{"formula": "O3-NaScO₂", "case": "neutral vacant Sc site (Va_Sc), 28-atom cell", "xc": "BLYP", "net spin moment of the cell [μB]": 3, "largest spin moment on one atom [μB]": 0.312}
{"formula": "skippenite (Bi₂Se₂Te)", "case": "two-dimensional crystal, 1 layer", "xc": "DFT (LDA)", "formation energy [eV per atom]": -0.2}
{"formula": "TiTaRu₂", "sg": "P4/mmm, no. 123", "case": "(110) surface plane, 8.7 Å film", "xc": "DFT (LDA)", "work function [eV]": 4.9}
{"formula": "Y₂PdNiBi₂", "sg": "R3m, no. 160", "case": "Au incorporated on the Ni sublattice (Au_Ni), 1 in 4", "xc": "DFT-PBEsol", "calculated gap between filled and empty levels [eV]": 0.000}
{"formula": "monoclinic InGaO₃", "case": "(100) surface plane, 6.4 Å film", "xc": "DFT (LDA)", "calculated smallest direct gap [eV]": 1.949, "experimental value": "bulk InGaO3 (β-Ga2O3 type, C2/m): band gap = 3.3 eV (approximate)"}
{"formula": "CaSn3Se2S2", "sg": "P4/mmm", "xc": "DFT-r2SCAN", "formation energy [eV per atom]": -0.9}
{"formula": "Mn₃Sn", "sg": "P6₃/mmc, no. 194", "case": "(0001) surface plane, 8.5 Å film", "xc": "DFT-PBEsol", "density of states within about 0.2 eV of the Fermi level [states/eV per atom]": 1.119, "spin polarisation near the Fermi level [%]": -6.38, "largest spin moment on one atom [μB]": 2.669}
{"formula": "TiVO₄", "sg": "Pmc2₁, no. 26", "xc": "DFT-r2SCAN", "density of states within about 0.4 eV of the Fermi level [states/eV per atom]": 0.126, "spin polarisation near the Fermi level [%]": 98.19, "largest spin moment on one atom [μB]": 1.056}